First-principles data

crystal  symmetry  case  functional  remark  result  expt.
TeSe₂  -  P replacing Se (PSe) in a sheet, substitution level 1/24  hybrid DFT (HSE06)  -  calculated width of the largest electronic gap close to EF 1.981 eV; calculated gap between the highest occupied and lowest unoccupied levels 0.000 eV  -
MnTa2F12  -  neutral F vacancy (site 6 of 6) in a sheet, 30-atom cell  DFT (r2SCAN)  -  electron affinity 3.92 eV  -
LiIrPb₂O₆  R3, rhombohedral  Bi replacing Pb (BiPb) (site 2 of 2), substitution level 1/8  hybrid DFT (HSE06)  -  density of states within about 0.4 eV of the Fermi energy 0.214 states/eV per atom  -
(101̄1) 2H-elemental silver surface  -  film 4.4 angstroms in thickness  BLYP  doubtful: it includes the strain energy of another functional's geometry  surface energy 0.53 J/m2  Ag (Fm-3m): mean surface energy 1.13 J/m² (solid-vapor)
Sr₃Cu₂Ge₃  Cmcm, orthorhombic  -  AM05  -  density of states within about 0.4 eV of the Fermi energy 0.498 states/eV per atom  -
Sr₂Ca₂Mg  I4/mmm, tetragonal  -  DFT (r2SCAN)  -  lattice parameter along the a axis 4.223 Å; unit-cell parameter c 24.31 Å; calculated density 2.142 g/cm3; average nearest-neighbor distance ⟨dNN⟩ 3.723 Å; minimum distance between any two atoms 3.622 Å  -
Hf₄ZrC₄N  R3m, rhombohedral  neutral N self-interstitial (Nᵢ), 40-atom host supercell  SOGGA  -  density of states within about 0.4 eV of the Fermi energy 0.155 states/eV per atom  -
ordered In₀.₂₅Ga₀.₂₅Al₀.₅N  I4̄2m, tetragonal  neutral vacancy on the Ga sublattice (VGa), 32-atom host supercell  DFT-PBEsol  -  total spin moment ms of the cell 3 μ_B; largest local spin magnetic moment μ_spin 0.510 μ_B  -
Ba₄CaTa₃O₁₂  Im3̄m, cubic  -  hybrid DFT (HSE06)  -  density of states within about 0.4 eV of the Fermi energy 0.228 states/eV per atom; GH 79.94 GPa; aggregate Young's modulus Y (VRH) 204.5 GPa; elastic stiffness coefficient c11 279.2 GPa; elastic stiffness coefficient c12 91.62 GPa; elastic stiffness coefficient c44 71.84 GPa  -
ordered PbS₀.₇₅Te₀.₂₅  Pm, monoclinic  Bi replacing Pb (BiPb) (site 1 of 4), substitution level 1/16  WC  doubtful: it includes the strain energy of another functional's geometry  substitution energy E_sub 0.68 eV  -
NaScAsPO₇  P1, triclinic  -  MACE-MPA-0 (machine-learned potential)  -  average volume per atom 12.9 A^3/atom  -
ordered In₀.₇₅Al₀.₂₅As  I4̄2m, tetragonal  -  DFT (r2SCAN)  -  lattice parameter along the a axis 6.001 Å; unit-cell parameter c 11.96 Å  -